Compound, Symmetry, Functional, Remark, Formation energy referenced to the Immm phases of Ba₂LaO₃ and Sr₂LaO₃ [meV/atom]
monoclinic BaSrLaO₃, C2/c, r2SCAN+rVV10, doubtful: it includes the strain energy of another functional's geometry, 7.333